Computed values

CdGeO₃ [R-3c], at a pressure of 10 GPa / DFT (LDA) / CBM effective mass 0.21 m_0
AlAsO4 [C2221], -2% biaxial strain in the (001) plane / HLE16 / CBM effective mass 0.88 m_0
SrMg₂Sb₂O₈ [P-3], in the SrMg₂P₂O₈ lattice / DFT-HSE06 / CBM effective mass 0.48 m_0
Sr₂CoN₂O₈ [C2/m] / DFT-r2SCAN (remark: doubtful) / CBM effective mass 3.70 m_0
KPbCoH6 [Cm] / DFT-r2SCAN (remark: doubtful) / CBM effective mass 0.87 m_0
scheelite-type LaAsO₄, in the LaSbO₄ lattice / DFT-HSE06 / CBM effective mass 0.48 m_0
CdTiO₃ [Pnma], uniaxially strained by +1.6% along [001] / DFT-PBEsol / CBM effective mass 0.81 m_0
Pb3ZrTi2O9 [Pm] / DFT-r2SCAN (remark: doubtful) / CBM effective mass 1.08 m_0
InTlF₆ [P3] / DFT-PBEsol / CBM effective mass 0.57 m_0
Na2BaMnP2O8 [P-3m1] / DFT-r2SCAN / CBM effective mass 0.87 m_0
LiSb3O4Br2 [Amm2], +1% biaxial strain in the (100) plane / DFT-r2SCAN / CBM effective mass 0.56 m_0
ordered GeS₀.₂₅Se₀.₇₅ [Pm], uniaxially strained by -1% along [010] / mBJ (remark: doubtful) / CBM effective mass 0.29 m_0